DFT results

PET-MAD-S 1.6 (machine-learned potential) gives Ti3Nb3C2 (Pmm2) a bulk modulus of 154 GPa.
PBEsol predicts that the neutral scandium vacancy (site 1 of 3) in InN₆Sc₃Y₂ (Pm, #6) (24-atom cell) (remark: doubtful: the moment doesn't fit the electron count, so bands are partly filled on this k-mesh) has a net spin moment of the cell of 0.513 μB and a largest spin moment on one atom of 0.124 μB.
HSEsol gives the (110) facet of Ag₂AuBa₄ (C2/m, #12) (13.8 Å film) a theoretical band gap of 0.00 eV.
SOGGA predicts that As₃Ca₄PPd₄ (Fmm2, #42) has a density of states within about 0.4 eV of the Fermi level of 0.454 states/eV per atom.